1. ZrTe4 in P4/mcc: Boltzmann equation in r²SCAN relative coherence contribution to the lattice thermal conductivity at 300 K (BTE, r2SCAN) 2.01 %, mean fractional phonon linewidth at T = 300 K from r²SCAN Boltzmann transport calculations 1.42 %
2. tetragonal Fe₄Ni₁₅Al in No. 123, (101)-oriented surface: DFT (r2SCAN) surface energy γ 2.75 J m⁻²